Simulation summary

The (110) surface of TiNiBi (space group F-43m) was studied in r2SCAN+rVV10, where its surface formation energy equals 1.08 J m-2.
the Cr1 La1 Se3 (001) surface (space group Pnma, no. 62) was studied in r2SCAN+rVV10, where its surface formation energy equals 0.89 J m-2.